Calculated properties

At the PET-OMat-S (machine-learned potential) level, Ga₃Hf₃NiRh₂ (P6̄2m) (remark: without LO-TO splitting) shows a highest-frequency Γ mode without LO–TO splitting of 218 1/cm.